Simulation summary

tetragonal Y₂CuO₄ (I4/mmm)
functional: DFT-r2SCAN
mean atomic volume: 12.3 Å³ per atom

monoclinic vanadium oxyhydroxide (VO(OH)) (Pc)
functional: r2SCAN+U
net magnetic moment μ: 0.00 μB/atom

orthorhombic LiMgCr₆GaC₃ (Ama2), pair: Li Mg
functional: PET-OMATPES, in a cluster expansion on structures that the potential relaxed and DFT didn't
order–disorder transition temperature from an MLIP-based cluster expansion: 270 K
temperature of complete disorder from a cluster expansion fitted to a machine-learned potential: 300 K
cluster-expansion antisite content at 1000 K based on a machine-learning force field: 50 %
energy of ordering from the cluster expansion of a machine-learned force field: 4 meV atom⁻¹

hexagonal WTe (P6₃/m)
functional: the learned potential PET-MAD, at its own relaxed structure and not DFT's
MLIP-relaxed volume: 28.64 Å³ per atom
formation energy from a machine learning potential at its own optimized geometries: -0.067 eV/atom
energy relative to competing phases from a machine-learning potential at its own optimized geometries: 29 meV atom⁻¹

orthorhombic BaZnSb₂Te₅ (Cmcm)
functional: HSEsol
formation enthalpy: -0.55 eV/atom

Ta4MnC3 (P63/mmc), (10-12) surface
functional: DFT-r2SCAN
E_vac − EF: 3.78 eV

tetragonal GdIrO₃ (I4/mmm)
functional: DFT-r2SCAN
largest local moment: 6.84 μ_B
magnetization: 0.00 T
magnitude of the spin polarisation of the Fermi-level density of states: 0.00 %
E(lowest non-FM order) − E(FM): -5 meV per magnetic atom

Au2OsO6 (P-1), no spin
functional: DFT-r2SCAN
mean atomic volume: 15.7 Å³ per atom